Calculated properties

Task: estimate the ωB97X-D3(BJ) result for gaseous WHCl5 (name: pentachlorohydridotungsten).
Answer: largest ∠Cl–W–H 133 °

Q: What does ωB97X-D3(BJ) give for gaseous WH2Cl3 (name: trichlorodihydridotungsten) (remark: a structure keeps a stray imaginary mode)?
A: The largest ∠Cl–W–H is 129 ° and the H–W–H angle is 58 °.